Compound  Method  Remark  Length of the breaking Si-Br bond in the transition state [Å]  Absolute value of the transition-state imaginary frequency, frozen slab [1/cm]  net atomic Bader charges summed over the adsorbate in the transition state [e]  E_ZPE(TS) − E_ZPE(IS) [eV]
SiBrCl* → SiCl* + Br* on Si-terminated HfSi(210) (b < c < a)  rev-vdW-DF2  -  3.17  74  -0.90  -0.01
Br loss from SiBr3N(CH3)2* to give SiBr2N(CH3)2* and Br* on the Si-terminated (10-11) facet of hexagonal-phase MoSi2  rev-vdW-DF2  the saddle is mainly another motion than the bond's breaking  2.25  25  -0.33  0.00
the reaction SiBrCl3* → SiCl3* + Br* on Si-terminated Mo3Si(110)  rev-vdW-DF2  DFT didn't follow the whole path  2.34  88  -0.23  -0.02
the reaction SiBrCl2* → SiCl2* + Br* on Si-terminated C49-TiSi2(021) (axes a < c < b)  rev-vdW-DF2  -  3.43  86  -0.86  -0.02